Computed values

formula & symmetry & case & method & result \\
\hline
BiIn$_{2}$SbS$_{6}$ & Pmn2$_{1}$ & (100) plane strained biaxially by -0.75% & RS-DDH & calculated E$_{g}$ (direct) 2.416 eV \\
Mg$_{2}$SrTeO$_{6}$ & R-3 & P = 2.5 GPa & r2SCAN meta-GGA & cell parameter a 5.529 Å; cell length c 14.12 Å; mass density 4.795 g cm⁻³; average nearest-neighbor distance 1.992 Å; shortest Sr–neighbor distance in the first coordination shell 2.461 Å; maximum distance from Sr to its first-shell neighbors 2.461 Å \\